At the r2SCAN level, K3CeAc3O8 [R-3m, no. 166] shows an Ac 6d orbital occupancy per atom of 1.1, an occupied Ac 6d band centre relative to the VBM of -1.44 eV, an Ac 5f orbital occupancy per atom of 0.4, an occupied Ac 5f band centre relative to the VBM of -0.90 eV, an O 2p orbital occupancy per atom of 4.8 and an occupied O 2p band centre relative to the VBM of -1.01 eV.
According to r2SCAN, KLaSi(CN2)4 [P21212] has a K 3p orbital occupancy per atom of 6.0, an occupied K 3p band centre relative to the VBM of -12.54 eV, a La 5d orbital occupancy per atom of 1.2, an occupied La 5d band centre relative to the VBM of -3.65 eV, a La 4f orbital occupancy per atom of 0.2 and an occupied La 4f band centre relative to the VBM of -2.44 eV.
According to r²SCAN+rVV10, C16H22O14P4Pr2 [P-1, no. 2] has a P 3p orbital occupancy per atom of 1.3, an occupied P 3p band centre relative to the VBM of -5.67 eV, an O 2p orbital occupancy per atom of 5.0 and an occupied O 2p band centre relative to the VBM of -3.50 eV.
At the r2SCAN level, Cs2Al2O(AsO4)2 [P-1, no. 2] shows an As 4p orbital occupancy per atom of 1.2, an occupied As 4p band centre relative to the VBM of -4.51 eV, an O 2p orbital occupancy per atom of 5.1 and an occupied O 2p band centre relative to the VBM of -2.01 eV.